Within PBEsol, substitutional Cu on the Ni site at the Σ5(310)[001] symmetric tilt grain boundary of CsCl-type NiAl (solute concentration per unit boundary area: 1.29 nm⁻²) (remark: not checked against measurements) is found to have a segregation energy at the most favorable site relative to the corresponding bulk NiAl site, negative if segregating of -0.26 eV.